Simulation summary

1. Na$_{2}$NiVO$_{4}$ (#12): DFT (LDA) largest atomic spin magnetic moment 1.327 μB
2. Rb$_{2}$Ti$_{3}$CrO$_{9}$ (#12): PBE+U largest atomic spin magnetic moment 2.110 μB
3. CoSbO3 (P4mm), +1.6% biaxial strain in the (001) plane, other dimensions held: rev-vdW-DF2 largest atomic spin magnetic moment 2.570 μB, strain energy 4.536 meV per atom, mean biaxial stress (tension positive) 3.817 GPa
4. CoCl2 (C2/m), on the lattice of MnCl2: rev-vdW-DF2 largest atomic spin magnetic moment 2.464 μB; vs measured: unstrained CoCl2 (rhombohedral, R-3m): ordered moment 3 μB (for Co, neutron diffraction)
5. Ce$_{2}$ScLuO$_{6}$ (#156): HSEsol largest atomic spin magnetic moment 0.972 μB
6. SrCoAsO$_{5}$ (#5): DFT-r2SCAN largest atomic spin magnetic moment 2.850 μB
7. Cd2MnO4 (Fmmm): revPBE largest atomic spin magnetic moment 2.236 μB
8. Zr$_{2}$FeSe$_{2}$S$_{2}$ (#8): DFT-PBEsol largest atomic spin magnetic moment 2.154 μB
9. CoNiO$_{2}$ (#10), +1.6% biaxial strain in the (100) plane: AM05 largest atomic spin magnetic moment 2.402 μB
10. EuTiSi$_{2}$O$_{7}$ (#63): PBE+U largest atomic spin magnetic moment 6.740 μB
11. Fe$_{3}$V$_{2}$CrO$_{8}$ (#166): DFT-r2SCAN largest atomic spin magnetic moment 3.740 μB
12. W2Ni3B5 (Imm2): DFT-PBE largest atomic spin magnetic moment 0.000 μB